4H-silicon carbide (P6_3mc), Cu_i migration, q = +1
functional: HSE06
migration barrier (in all three dimensions): 1.65 eV

Si2N2O, P migration by the interstitial mechanism, orthorhombic, charge +1
functional: HSE06
remark: this method missed its lab check
migration barrier (along [0 0 1]): 0.97 eV

diamond-cubic germanium (Fd-3m), B_i migration, q = +1
functional: r²SCAN
migration barrier (in all three dimensions): 0.54 eV

α-quartz germania (P3_121), P_i migration, q = -1
functional: HSE06
remark: In r2SCAN a form with the displaced host atom further from the guest, or the host further rearranged, lies up to 0.3 eV below the lowest compact form
migration barrier (in all three dimensions): 2.11 eV

zinc-blende boron nitride, Ru_i migration, q = +1, unpaired electrons: 1
functional: RPA+ on HSE06's orbitals
remark: this method missed its lab check
migration barrier (in all three dimensions): 2.12 eV

β-silicon nitride, Sn_i migration, q = +2
functional: r²SCAN
remark: this method missed its lab check
migration barrier (along [0 0 1]): 0.08 eV

zircon-type hafnium silicate (I4_1/amd), Na_i migration, q = +1
functional: r²SCAN
migration barrier (along [0 0 1]): 0.17 eV
upper bound on the migration barrier (in all three dimensions): 2.04 eV

wurtzite aluminum nitride, O_i migration, q = 0
functional: CCSD(T) embedded in RPA+
remark: r2SCAN's value in the smaller cell, where this and the later corrections are taken, differs from the larger cell's by 0.25 eV; this method missed its lab check
migration barrier (in all three dimensions): 2.05 eV

zinc-blende aluminum arsenide (F-43m), O_i migration, q = 0
functional: r²SCAN
remark: The program warned of excitonic_instability at the lowest form or on the highest hop, so an electronic state may not be the lowest
migration barrier (in all three dimensions): 1.38 eV

SrTiO3, Cu migration by the interstitial mechanism, tetragonal, charge +1
functional: HSE06
remark: this method missed its lab check
migration barrier (in all three dimensions): 1.17 eV

ordered zinc-blende InGaAs2, Cl_i migration, q = -1
functional: CCSD(T) embedded in RPA+
remark: The lowest form's or the saddle's largest moves, in the smaller cell and then in HSE06, add up to over 0.8 Å, so HSE06's value is less sure; The program warned of gap_may_close; not checked against measurements
migration barrier (within the (0 0 1) plane): 0.53 eV

Si, Ga migration by the interstitial mechanism, diamond-cubic, charge +1
functional: HSE06
migration barrier (in all three dimensions): 1.38 eV

rock-salt calcium selenide, Se vacancy migration, ion charge: -2, path: the easiest
functional: HSE06 on a learned potential's paths
migration barrier: 1.96 eV

wurtzite gallium nitride, N-vacancy-assisted migration of N-site O, q = +2
functional: RPA+ on r²SCAN's orbitals
remark: The guest and the vacancy have formal charges of one sign, so they may repel, and be kept together only by the definition; this method missed its lab check
migration barrier (within the (0 0 1) plane): 4.13 eV

Y3Al5O12 (Ia-3d), Ca migration by the interstitial mechanism, garnet, charge +2
functional: HSE06
migration barrier (in all three dimensions): 1.10 eV

InP (F-43m), Fe migration by the interstitial mechanism, zinc-blende, charge +1, unpaired electrons: 3
functional: r²SCAN
remark: The search reached its limit of time before it had tried every likely hop, so a lower path is likelier than usual
migration barrier (in all three dimensions): 0.60 eV

bulk 2H-tungsten diselenide (P6_3/mmc), Ni_i migration, q = 0
functional: HSE06
migration barrier (within the (0 0 1) plane): 1.17 eV

bixbyite scandia (Ia-3), Sc-vacancy-assisted migration of Sc-site Ge, q = -2
functional: HSE06
migration barrier (in all three dimensions): 2.39 eV
top of the highest hop in which the guest moves: 2.26 eV

rhombohedral LAO (R-3c), Si_i migration, q = +4
functional: r²SCAN
remark: r2SCAN's barrier changed by +0.31 eV from the smaller supercell to the larger, so it may not be converged in the cell's size
migration barrier (in all three dimensions): 0.95 eV

polar orthorhombic hafnia, Cu_i migration, q = +2, unpaired electrons: 1
functional: RPA+ on r²SCAN's orbitals
remark: this method missed its lab check
migration barrier (along [0 0 1]): 1.91 eV

Ag (Fm-3m), O migration by the interstitial mechanism, fcc
functional: r²SCAN
migration barrier (in all three dimensions): 0.51 eV

rhombohedral yttrium oxyfluoride (R-3m), Ru_i migration, q = +2
functional: HSE06
remark: r2SCAN's barrier changed by +0.42 eV from the smaller supercell to the larger, so it may not be converged in the cell's size; In r2SCAN the search met a form with two or more host atoms on other elements' sites, 3.0 eV under the path's top; If the spin changes on the way, to 2 unpaired electrons, the barrier in r2SCAN could be as low as 4.18 eV; If the spin changes on the way, to 2 unpaired electrons, the barrier in HSE06 could be as low as 4.18 eV
migration barrier (within the (0 0 1) plane): 4.76 eV

zinc-blende gallium arsenide, Ge_i migration, q = +2
functional: HSE06
migration barrier (in all three dimensions): 1.49 eV

rock-salt magnesium oxide (Fm-3m), Mg-vacancy-assisted migration of Mg-site Sc, q = -1
functional: r²SCAN
migration barrier (in all three dimensions): 2.95 eV
top of the highest hop in which the guest moves: 2.95 eV

RbThSe2F (P21/m), Rb migration by the interstitial mechanism, charge: 1, path: the easiest
functional: HSE06 on a learned potential's paths
migration barrier: 0.18 eV

wurtzite zinc oxide, C_i migration, q = +4
functional: RPA+ on HSE06's orbitals
remark: this method missed its lab check
migration barrier (within the (0 0 1) plane): 1.50 eV

rutile tin dioxide, Sn-vacancy-assisted migration of Sn-site La, q = -5
functional: RPA+ on r²SCAN's orbitals
remark: The guest and the vacancy have formal charges of one sign, so they may repel, and be kept together only by the definition; this method missed its lab check
migration barrier (along [0 0 1]): 3.61 eV

antifluorite magnesium germanide (Fm-3m), Ge_i migration, path: the easiest
functional: HSE06 on a learned potential's paths
migration barrier: 1.43 eV

ordered ferroelectric HZO (Pc), C_i migration, q = -2
functional: HSE06
migration barrier (along [1 0 0]): 1.44 eV

fcc aluminum (Fm-3m), Al-vacancy-assisted migration of Al-site Zr
functional: r²SCAN
migration barrier (in all three dimensions): 1.33 eV
top of the highest hop in which the guest moves: 1.33 eV
activation energy of diffusion: 1.95 eV
vacancy formation energy: 0.79 eV
solute-vacancy binding energy (positive if they attract): 0.16 eV
lab value: Al (Fm-3m): activation energy of diffusion 242 kJ/mol, or 2.51 eV (for Zr)

hexagonal lanthana, Na_i migration, q = +1
functional: RPA+ on r²SCAN's orbitals
remark: this method missed its lab check
migration barrier (within the (0 0 1) plane): 1.73 eV

zinc-blende gallium phosphide (F-43m), As_i migration, q = -1
functional: HSE06
migration barrier (in all three dimensions): 1.08 eV